crystal	symmetry	system	theory	result
Sb2Se3	Pnma	sheet, 2 layers	PBE+D3(BJ)	average distance from each atom to its closest neighbor 2.675 angstrom; geometric thickness (center to center of the outermost atoms) 11.22 angstrom; mean spacing of neighbouring layers 5.961 angstrom
BiSbSe2Te	No. 12	2D sheet, thickness of 2 layers	PBE+D3(BJ)	average distance from each atom to its closest neighbor 2.882 angstrom; geometric thickness (center to center of the outermost atoms) 16.92 angstrom; mean spacing of neighbouring layers 9.654 angstrom
Cu5Zn2	C2/m	(001) surface, 5.8 Å film	PBEsol	average distance from each atom to its closest neighbor 2.449 angstrom; vertical distance between the film's topmost and bottommost nuclei 4.802 angstrom; min. internuclear distance 2.435 angstrom
(0 1 0)-oriented Ti2Ni2GeSi surface	No. 11	film thickness 3.7 Å	r2SCAN	average distance from each atom to its closest neighbor 2.349 angstrom; vertical distance between the film's topmost and bottommost nuclei 2.354 angstrom; min. internuclear distance 2.325 angstrom
zinc-blende InP	F-43m	(110) surface, 6.3 Å film	PBE	average distance from each atom to its closest neighbor 2.560 angstrom; vertical distance between the film's topmost and bottommost nuclei 4.660 angstrom; min. internuclear distance 2.541 angstrom
MoB4	Immm	(110) surface, 10.1 Å film	PBEsol	average distance from each atom to its closest neighbor 1.830 angstrom; vertical distance between the film's topmost and bottommost nuclei 8.167 angstrom; min. internuclear distance 1.675 angstrom
SnGeCr2Te6	-	2D sheet	LDA	average distance from each atom to its closest neighbor 2.630 angstrom; geometric thickness (center to center of the outermost atoms) 3.365 angstrom; lattice parameter a 6.780 angstrom; average distance from Ge to its 4 nearest neighbors 2.580 angstrom; average distance from Sn to its 4 nearest neighbors 2.704 angstrom
(1 0 0)-oriented La2Sb surface	No. 139	film thickness 7.0 Å	PBE	average distance from each atom to its closest neighbor 3.306 angstrom; vertical distance between the film's topmost and bottommost nuclei 5.869 angstrom; min. internuclear distance 3.263 angstrom
B2NP	P3m1	(11-20) surface, 8.6 Å film	PBEsol	average distance from each atom to its closest neighbor 1.626 angstrom; vertical distance between the film's topmost and bottommost nuclei 8.030 angstrom; min. internuclear distance 1.446 angstrom
GeSiO4	Cmmm	(100) surface, 12.3 Å film	PBE	average distance from each atom to its closest neighbor 1.791 angstrom; vertical distance between the film's topmost and bottommost nuclei 11.90 angstrom; min. internuclear distance 1.708 angstrom
SrLaGaO4 (strontium lanthanum gallate)	No. 107	(1 0 0) surface plane, film thickness 9.6 Å	PBEsol	average distance from each atom to its closest neighbor 2.094 angstrom; vertical distance between the film's topmost and bottommost nuclei 8.115 angstrom; min. internuclear distance 1.898 angstrom
(0001)-oriented C40 niobium disilicide surface	-	film thickness 4.4 Å	PBEsol	average distance from each atom to its closest neighbor 2.543 angstrom; vertical distance between the film's topmost and bottommost nuclei 2.327 angstrom; min. internuclear distance 2.543 angstrom
(11-20)-oriented NiAs-type PtSn surface	-	film thickness 8.2 Å	PBEsol	average distance from each atom to its closest neighbor 2.673 angstrom; vertical distance between the film's topmost and bottommost nuclei 6.312 angstrom; min. internuclear distance 2.644 angstrom
(0 1 0)-oriented orthorhombic caesium lead bromide surface	-	film thickness 6.8 Å	PBEsol	average distance from each atom to its closest neighbor 2.980 angstrom; vertical distance between the film's topmost and bottommost nuclei 7.104 angstrom; min. internuclear distance 2.786 angstrom
(1 1 0)-oriented PdFe3 surface	No. 225	film thickness 8.3 Å	PBEsol	average distance from each atom to its closest neighbor 2.469 angstrom; vertical distance between the film's topmost and bottommost nuclei 6.298 angstrom; min. internuclear distance 2.410 angstrom
(0 0 1)-oriented FeSi-type ZrSb surface	-	film thickness 11.2 Å	PBEsol	average distance from each atom to its closest neighbor 2.910 angstrom; vertical distance between the film's topmost and bottommost nuclei 9.863 angstrom; min. internuclear distance 2.860 angstrom
(0 0 1)-oriented rock-salt zirconium(IV) carbide surface	No. 225	film thickness 14.0 Å	r2SCAN	average distance from each atom to its closest neighbor 2.309 angstrom; vertical distance between the film's topmost and bottommost nuclei 11.73 angstrom; min. internuclear distance 2.246 angstrom
NiSe	R3m	(11-20) surface, 9.8 Å film	PBEsol	average distance from each atom to its closest neighbor 2.318 angstrom; vertical distance between the film's topmost and bottommost nuclei 8.428 angstrom; min. internuclear distance 2.295 angstrom
SnGeS2	Cm	(010) surface, 7.7 Å film	LDA	average distance from each atom to its closest neighbor 2.475 angstrom; vertical distance between the film's topmost and bottommost nuclei 6.147 angstrom; min. internuclear distance 2.412 angstrom
(0001)-oriented hexagonal trisodium bismuthide surface	No. 194	film thickness 14.4 Å	PBEsol	average distance from each atom to its closest neighbor 3.150 angstrom; vertical distance between the film's topmost and bottommost nuclei 12.60 angstrom; min. internuclear distance 3.122 angstrom
MgS (magnesium monosulfide)	No. 186	(10-10) surface plane, film thickness 7.0 Å	PBE	average distance from each atom to its closest neighbor 2.397 angstrom; vertical distance between the film's topmost and bottommost nuclei 9.110 angstrom; min. internuclear distance 2.369 angstrom
(1 1 0)-oriented InGaN2 surface	No. 122	film thickness 5.1 Å	PBE	average distance from each atom to its closest neighbor 1.952 angstrom; vertical distance between the film's topmost and bottommost nuclei 3.734 angstrom; min. internuclear distance 1.866 angstrom
(11-20)-oriented In5PAs4 surface	No. 160	film thickness 6.4 Å	PBEsol	average distance from each atom to its closest neighbor 2.601 angstrom; vertical distance between the film's topmost and bottommost nuclei 4.836 angstrom; min. internuclear distance 2.514 angstrom
(1 0 1)-oriented KFe2As2 surface	No. 139	film thickness 7.2 Å	PBE	average distance from each atom to its closest neighbor 2.519 angstrom; vertical distance between the film's topmost and bottommost nuclei 6.261 angstrom; min. internuclear distance 2.291 angstrom
alpha-germanium(II) sulfide	-	2D sheet, thickness of 3 layers	rev-vdW-DF2	average distance from each atom to its closest neighbor 2.445 angstrom; geometric thickness (center to center of the outermost atoms) 13.18 angstrom; mean spacing of neighbouring layers 5.275 angstrom
Ti (titanium)	-	thin film exposing the (10-10) face, ca. 13 Å thick, outermost titanium exchanged for tantalum	LDA	average distance from each atom to its closest neighbor 2.663 angstrom; geometric thickness (center to center of the outermost atoms) 11.28 angstrom; nearest-neighbor distance between a substituted site and the rest of the film 2.781 angstrom
(1 0 1)-oriented tetragonal BaNi2As2 surface	-	film thickness 11.5 Å	PBEsol	average distance from each atom to its closest neighbor 2.480 angstrom; vertical distance between the film's topmost and bottommost nuclei 10.54 angstrom; min. internuclear distance 2.254 angstrom
(1 1 0)-oriented B2 rhodium aluminide surface	No. 221	film thickness 6.4 Å	PBE	average distance from each atom to its closest neighbor 2.573 angstrom; vertical distance between the film's topmost and bottommost nuclei 4.331 angstrom; min. internuclear distance 2.538 angstrom
(1 1 0)-oriented Mg4ZnO5 surface	No. 139	film thickness 6.3 Å	PBEsol	average distance from each atom to its closest neighbor 2.096 angstrom; vertical distance between the film's topmost and bottommost nuclei 4.370 angstrom; min. internuclear distance 2.080 angstrom
WP2 (tungsten diphosphide)	No. 12	(1 0 0) surface plane, film thickness 11.2 Å	PBE	average distance from each atom to its closest neighbor 2.422 angstrom; vertical distance between the film's topmost and bottommost nuclei 9.526 angstrom; min. internuclear distance 2.252 angstrom
RbAsF6 (rubidium hexafluoroarsenate(V))	No. 148	(11-20) surface plane, film thickness 7.8 Å	PBE	average distance from each atom to its closest neighbor 1.928 angstrom; vertical distance between the film's topmost and bottommost nuclei 6.620 angstrom; min. internuclear distance 1.760 angstrom
(0 1 0)-oriented HfPtSi surface	No. 62	film thickness 3.9 Å	r2SCAN	average distance from each atom to its closest neighbor 2.538 angstrom; vertical distance between the film's topmost and bottommost nuclei 2.516 angstrom; min. internuclear distance 2.466 angstrom